DFT results

Y4AsBiSb2 (space group Cmmm), -3.6% biaxial strain in the (001) plane, other dimensions held
functional: r2SCAN
density of states within about 0.2 eV of the Fermi level: 0.123 states/eV per atom
energy relative to the unstrained cell: 40.74 meV/atom
mean in-plane stress, positive in tension: -6.768 GPa